DFT results

crystal  system  theory  remark  result
a-InGaZnO$_{4}$ (cooling rate 270 K/ps)  O atom (neighbours Ga at 1.86 Å (which has 4 O), In at 2.14 Å (4 O), In at 2.14 Å (5 O); 2.61 Å from the defect) at an O vacancy (charge +1; the missing O was bonded to 2 In, 1 Ga and 1 Zn; nearest metals Ga at 1.9 Å, Zn at 2.0 Å, In at 2.2 Å, In at 2.3 Å and Ga at 3.7 Å)  LAK on r²SCAN geometries  a learned potential made the glass; it may ionize in a larger cell; this form is never the stable one in HSE06  s-like net spin within the atom's PAW radius 0.013 electrons; atomic p spin population (PAW sphere) 0.025 electrons
amorphous InGaZnO_x (In/Ga/Zn molar ratio 1/3/2)  In atom (neighbours O at 2.06, 2.09, 2.16, 2.22 and 2.28 Å; nearest metal Zn at 3.01 Å; 4.7 Å from the defect) at an O vacancy (charge +1; the missing O was bonded to 2 Ga and 1 Zn; nearest metals Ga at 1.9 Å, Zn at 2.0 Å, Ga at 2.2 Å, Ga at 3.7 Å and Zn at 3.9 Å)  r2SCAN  a learned potential made the glass; this form is never the stable one in HSE06  s-like net spin within the atom's PAW radius 0.001 electrons; atomic p spin population (PAW sphere) 0.001 electrons; spin-up minus spin-down d occupation in the atom's PAW sphere 0.001 electrons
am-Ga$_{2}$O$_{3}$  O atom (neighbours Ga at 1.88 Å (which has 4 O), Ga at 1.89 Å (3 O), Ga at 1.92 Å (4 O); 2.89 Å from the defect) at an O vacancy (charge +1; the missing O was bonded to 3 Ga; nearest metals Ga at 1.8 Å, Ga at 1.8 Å, Ga at 1.9 Å, Ga at 3.4 Å and Ga at 3.5 Å)  LAK on r²SCAN geometries  a learned potential made the glass; this form is never the stable one in HSE06  s-like net spin within the atom's PAW radius 0.007 electrons; atomic p spin population (PAW sphere) 0.065 electrons
amorphous gallium-zinc oxide (1:1 Ga:Zn)  H atom (neighbours Zn at 1.68 Å (which has 3 O), Ga at 2.08 Å (4 O); nearest O at 2.41 and 2.53 Å; H at 1.52 Å) with the most spin in its sphere at an O vacancy holding two H (charge +1; as two H on metals; the missing O was bonded to 2 Ga and 1 Zn; nearest metals Ga at 2.0 Å, Zn at 2.0 Å, Ga at 2.4 Å, Zn at 3.1 Å and Ga at 3.2 Å)  HSE06 on r²SCAN geometries  a learned potential made the glass; the structure isn't a minimum in HSE06; this form is never the stable one in HSE06  s-like net spin within the atom's PAW radius 0.161 electrons
amorphous In-Ga-Zn oxide (In:Ga:Zn = 1:3:6)  Ga atom (neighbours O at 1.85, 1.86, 1.88 and 1.89 Å; nearest metal Ga at 2.95 Å; 5.09 Å from the defect) at an O vacancy holding one H (charge 0; as H on metal; the missing O was bonded to 1 Ga and 3 Zn; nearest metals Zn at 1.5 Å, Ga at 2.1 Å, Zn at 2.6 Å, Zn at 3.1 Å and Ga at 3.2 Å)  r2SCAN  a learned potential made the glass; this form is never the stable one in HSE06  s-like net spin within the atom's PAW radius 0.001 electrons; atomic p spin population (PAW sphere) 0.000 electrons; spin-up minus spin-down d occupation in the atom's PAW sphere 0.001 electrons